Computed values

crystal & symmetry & method & remark & result \\
\hline
Ir$_2$HfSi & Cmcm & r²SCAN & the crystal is unstable & energy given off on taking up solid Ni 0.45 eV per Ni atom \\
Sc$_3$CuSi$_2$ & Pnma & r²SCAN & the crystal is unstable & energy given off on taking up solid Ni 0.96 eV per Ni atom \\
spinel ZnGa2O4 & Fd-3m & r²SCAN & - & energy given off on taking up solid Ni 0.00 eV per Ni atom; mass that the first step takes up as Ni 0.0 % \\
NbO & Pm$\bar{3}$m & r²SCAN & - & energy given off on taking up solid Ni 0.25 eV per Ni atom; mass that the first step takes up as Ni 53.9 % \\